Cu6TaTe8V [No. 115] by MACE-MPA-0 (machine-learned potential) -> elastic modulus C44 21.68 GPa, ν_H 0.213
AsPd3Pt [No. 12] by DFT (r2SCAN) -> formation energy per atom -0.3 eV per atom
CdHg4S2Se4Zn [No. 8] by DFT-PBEsol -> crystal density 7.121 g/cm3, ⟨d_NN⟩ 2.494 Å, cell length a 7.289 Å, cell parameter along the b axis 12.64 Å, c lattice constant 6.883 Å, conventional unit cell angle β 90.11 °
AgSe2Y [No. 113] by DFT-PBEsol -> Hill-averaged shear modulus G_H 28.50 GPa, Hill-averaged Young's modulus 73.44 GPa, elastic modulus C11 92.26 GPa, elastic modulus C12 43.05 GPa
AuCuSn2 [No. 2], Ga(Sn) defect (site 3 of 3), 1/12 substitution by hybrid DFT (HSE06) -> D(E) averaged from about 0.4 eV below to about 0.4 eV above E_F 0.297 states/eV per atom
CuRbTe3 [No. 15], Zn(Cu) defect, 1/6 substitution by rev-vdW-DF2 (remark: doubtful) -> D(E) averaged from about 0.4 eV below to about 0.4 eV above E_F 0.392 states/eV per atom
Ga4NPAs2 [Pmm2], S substituting for P, 1 in 4 by hybrid DFT (HSE06) -> D(E) averaged from about 0.4 eV below to about 0.4 eV above E_F 0.081 states/eV per atom
CuRh3Sc4 [No. 123], (110) slab, 11.2 Å thick by hybrid DFT (HSE06) (remark: doubtful: it includes the strain energy of another functional's geometry) -> γ_surf 1.7 J/m^2
Pb2S2Se2SnZn [No. 11] by DFT-PBEsol -> calculated band gap 0.4 eV
Ba2Bi4CaPd3 [No. 115], neutral V(Bi) defect (site 3 of 3), 30 atoms per supercell, pure elements as reference by hybrid DFT (HSE06) (remark: doubtful: it includes the strain energy of another functional's geometry) -> defect formation energy 1.6 eV
ScNi2Sb [P63/mmc], (10-10) surface, 10.9 Å film by hybrid DFT (HSE06) -> calculated band gap 0.0 eV
PbHg4Se5 [Imm2], (100) surface, 8.8 Å film by hybrid DFT (HSE06) -> calculated direct gap E_g,dir 1.539 eV
Au4Rh [No. 87] by PET-OMat-S (machine-learned potential) -> incompressibility 153 GPa
CaGa3Pt4Sr2 [No. 21], Ni(Pt) defect (site 3 of 3), 1/12 substitution by hybrid DFT (HSE06) -> D(E) averaged from about 0.4 eV below to about 0.4 eV above E_F 0.389 states/eV per atom
CaIn8La3 [No. 160] by DFT-PBEsol -> formation energy per atom -0.5 eV per atom
Mg3Pb4Se7 [No. 12], (110) slab, 8.0 Å thick by hybrid DFT (HSE06) -> γ_surf 0.3 J/m^2
MoO8Pb3 [No. 71] by hybrid DFT (HSE06) (remark: doubtful: it includes the strain energy of another functional's geometry) -> formation energy per atom -1.1 eV per atom
Cl6Fr2Ta [No. 225], S(Cl) defect, 1/24 substitution by r²SCAN+SOC -> D(E) averaged from about 0.4 eV below to about 0.4 eV above E_F 0.605 states/eV per atom
CuAlS2 [P-4m2], Zn substituting for Cu, 1 in 16 by SevenNet-l3i5 (machine-learned potential) -> energy of substitution -0.3 eV
AlGaRu2Ta2 [No. 38] by DFT (r2SCAN) -> cell length a 5.361 Å, cell parameter along the b axis 4.424 Å, c lattice constant 7.653 Å, crystal density 12.09 g/cm3, ⟨d_NN⟩ 2.591 Å, average nearest-neighbor distance around Ru (CN = 11) 2.756 Å
Fe8Ir [C2/m] by DFT-PBEsol -> cell length a 8.990 Å, cell parameter along the b axis 8.540 Å, c lattice constant 2.827 Å, crystal density 10.30 g/cm3, ⟨d_NN⟩ 2.414 Å, average nearest-neighbor distance around Ir (CN = 14) 2.654 Å
Pt5AlSn [P4/mmm], neutral Pt vacancy (11-fold site), 28-atom cell, from the pure elements by SG4 -> defect formation energy 1.5 eV
Pb5S3SnTe3 [No. 8] by DFT (r2SCAN) -> V/N 31 Å3/atom
NaSeAsS [Cc], neutral As vacancy, 32-atom cell by hybrid DFT (HSE06) -> displacement d_max of the most displaced host atom 1.428 Å
BaLaAuTe3 [P21/m], neutral Te vacancy (next to 2 Ba and 3 La), 24-atom cell by HSE12 -> calculated largest energy gap near the Fermi level 0.554 eV, net spin magnetization integrated over the cell 2 Bohr magnetons, maximum site-projected spin moment 0.115 Bohr magnetons
Ag4Bi2Sb2Se7Te [No. 1], intermediate defect pair by TPSSh (remark: doubtful: it includes the strain energy of another functional's geometry) -> pair interaction energy E_int (negative values indicate attraction) 0.016 eV
C4Ta2WZr [No. 119], neutral V(Zr) defect, 32-atom simulation cell by hybrid DFT (HSE06) -> D(E) averaged from about 0.4 eV below to about 0.4 eV above E_F 0.206 states/eV per atom
Br2CoH4O2 [No. 12] by DFT-PBEsol -> cell length a 9.020 Å, cell parameter along the b axis 8.350 Å, c lattice constant 3.713 Å
Bi2Te3-type In2Te3, Se(In) defect, 1/14 substitution by optB88-vdW -> D(E) averaged from about 0.4 eV below to about 0.4 eV above E_F 0.330 states/eV per atom
S4Se3Zn7 [No. 146], Br(Se) defect, 1/6 substitution by hybrid DFT (HSE06) -> calculated largest energy gap near the Fermi level 2.739 eV, calculated E_LUMO − E_HOMO 0.000 eV
Br10HfI2Ti3 [No. 8] by HSE06+D3(BJ) (remark: doubtful) -> maximum site-projected spin moment 1.411 Bohr magnetons
Ag2Ba2Se3 [No. 2] by hybrid DFT (HSE06) -> calculated largest energy gap near the Fermi level 2.018 eV, calculated E_LUMO − E_HOMO 2.018 eV